Simulation summary

rhombohedral Pd3Ca2Ge in No. 166, cell and coordinates from the r²SCAN meta-GGA by LAK -> Sharvin conductance per unit area through the (0001) plane 0.372 ×10¹⁵ S/m², Sharvin conductance per unit area through the (10-10) plane 0.250 ×10¹⁵ S/m², Sharvin conductance per unit area through the (11-20) plane 0.251 ×10¹⁵ S/m², Sharvin conductance per unit area through the (10-11) plane 0.265 ×10¹⁵ S/m²
orthorhombic PtNbGe in No. 62, r2SCAN-optimized geometry with lattice parameters b < a < c by r²SCAN + spin-orbit coupling -> Sharvin conductance per unit area through the (001) plane 0.354 ×10¹⁵ S/m², Sharvin conductance per unit area through the (100) plane 0.321 ×10¹⁵ S/m², Sharvin conductance per unit area through the (010) plane 0.315 ×10¹⁵ S/m², Sharvin conductance per unit area through the (110) plane 0.311 ×10¹⁵ S/m², Sharvin conductance per unit area through the (101) plane 0.337 ×10¹⁵ S/m², Sharvin conductance per unit area through the (011) plane 0.317 ×10¹⁵ S/m²
orthorhombic AlPd2Sr2 in No. 43, r2SCAN-relaxed structure, c < a < b by LAK -> Sharvin conductance per unit area through the (111) plane 0.217 ×10¹⁵ S/m²
orthorhombic Al3Pt5 in No. 55, r2SCAN-relaxed structure, c < a < b by r²SCAN + spin-orbit coupling -> Sharvin conductance per unit area through the (111) plane 0.338 ×10¹⁵ S/m²
cubic SnPd2Li in No. 225, cell and coordinates from the r²SCAN meta-GGA by r²SCAN (remark: the lattice has imaginary phonons at 295 K in one or more functionals) -> Sharvin conductance per unit area through the (001) plane 0.908 ×10¹⁵ S/m², Sharvin conductance per unit area through the (110) plane 0.899 ×10¹⁵ S/m², Sharvin conductance per unit area through the (111) plane 0.917 ×10¹⁵ S/m²
hexagonal CuSr in No. 194, cell and coordinates from the r²SCAN meta-GGA by GGA-PBEsol (remark: without dispersion, so weakly bound layers or chains may lie too far apart) -> Sharvin conductance per unit area through the (0001) plane 0.349 ×10¹⁵ S/m², Sharvin conductance per unit area through the (10-10) plane 0.341 ×10¹⁵ S/m², Sharvin conductance per unit area through the (11-20) plane 0.341 ×10¹⁵ S/m², Sharvin conductance per unit area through the (10-11) plane 0.350 ×10¹⁵ S/m²
hexagonal Bi3CuZr5 in No. 193, cell and coordinates from the r²SCAN meta-GGA by HSE -> Sharvin conductance per unit area through the (0001) plane 0.436 ×10¹⁵ S/m², Sharvin conductance per unit area through the (10-10) plane 0.214 ×10¹⁵ S/m², Sharvin conductance per unit area through the (11-20) plane 0.218 ×10¹⁵ S/m², Sharvin conductance per unit area through the (10-11) plane 0.379 ×10¹⁵ S/m²
orthorhombic NiNbB in No. 63, r2SCAN-relaxed structure, c < a < b by HSE -> Sharvin conductance per unit area through the (001) plane 0.424 ×10¹⁵ S/m², Sharvin conductance per unit area through the (100) plane 0.445 ×10¹⁵ S/m², Sharvin conductance per unit area through the (010) plane 0.268 ×10¹⁵ S/m², Sharvin conductance per unit area through the (110) plane 0.440 ×10¹⁵ S/m², Sharvin conductance per unit area through the (101) plane 0.422 ×10¹⁵ S/m², Sharvin conductance per unit area through the (011) plane 0.417 ×10¹⁵ S/m²
orthorhombic Ni4YSi in No. 65, cell chosen so that a < b by HSE (remark: not checked against measurements; this method has a lower state, which isn't used) -> Sharvin conductance per unit area through the (111) plane 0.619 ×10¹⁵ S/m², ⟨G/A⟩ in the ballistic limit, averaged over all plane normals 0.629 ×10¹⁵ S/m²
orthorhombic ZnPdSc in No. 63, r2SCAN-optimized geometry with lattice parameters a < c < b by r²SCAN -> Sharvin conductance per unit area through the (111) plane 0.624 ×10¹⁵ S/m²
Nb2SnC MAX phase in P63/mmc by RPBE (remark: not checked against measurements) -> Sharvin conductance per unit area through the (0001) plane 0.453 ×10¹⁵ S/m², Sharvin conductance per unit area through the (10-10) plane 0.733 ×10¹⁵ S/m², Sharvin conductance per unit area through the (11-20) plane 0.723 ×10¹⁵ S/m², Sharvin conductance per unit area through the (10-11) plane 0.726 ×10¹⁵ S/m², ⟨G/A⟩ in the ballistic limit, averaged over all plane normals 0.659 ×10¹⁵ S/m²
LaNiPO in P4/nmm, r2SCAN structure by LAK -> Sharvin conductance per unit area through the (001) plane 0.0359 ×10¹⁵ S/m², Sharvin conductance per unit area through the (100) plane 0.573 ×10¹⁵ S/m², Sharvin conductance per unit area through the (110) plane 0.529 ×10¹⁵ S/m², Sharvin conductance per unit area through the (101) plane 0.515 ×10¹⁵ S/m², Sharvin conductance per unit area through the (111) plane 0.500 ×10¹⁵ S/m²
tetragonal CdY2Ge2 in No. 127, cell and coordinates from the r²SCAN meta-GGA by HSE -> Sharvin conductance per unit area through the (001) plane 0.290 ×10¹⁵ S/m², Sharvin conductance per unit area through the (100) plane 0.197 ×10¹⁵ S/m², Sharvin conductance per unit area through the (110) plane 0.196 ×10¹⁵ S/m², Sharvin conductance per unit area through the (101) plane 0.283 ×10¹⁵ S/m², Sharvin conductance per unit area through the (111) plane 0.274 ×10¹⁵ S/m²
rhombohedral Rh3Y2Ge in No. 166, cell and coordinates from the r²SCAN meta-GGA by HSE -> Sharvin conductance per unit area through the (0001) plane 0.743 ×10¹⁵ S/m², Sharvin conductance per unit area through the (10-10) plane 0.425 ×10¹⁵ S/m², Sharvin conductance per unit area through the (11-20) plane 0.413 ×10¹⁵ S/m², Sharvin conductance per unit area through the (10-11) plane 0.483 ×10¹⁵ S/m²
gamma-CuTi in No. 129, cell and coordinates from the r²SCAN meta-GGA by LAK -> Sharvin conductance per unit area through the (001) plane 0.434 ×10¹⁵ S/m², Sharvin conductance per unit area through the (100) plane 0.703 ×10¹⁵ S/m², Sharvin conductance per unit area through the (110) plane 0.672 ×10¹⁵ S/m², Sharvin conductance per unit area through the (101) plane 0.668 ×10¹⁵ S/m², Sharvin conductance per unit area through the (111) plane 0.652 ×10¹⁵ S/m²
Ni3N in P6322, r2SCAN structure by GGA-PBEsol -> Sharvin conductance per unit area through the (0001) plane 0.685 ×10¹⁵ S/m², Sharvin conductance per unit area through the (10-10) plane 0.416 ×10¹⁵ S/m², Sharvin conductance per unit area through the (11-20) plane 0.418 ×10¹⁵ S/m², Sharvin conductance per unit area through the (10-11) plane 0.556 ×10¹⁵ S/m²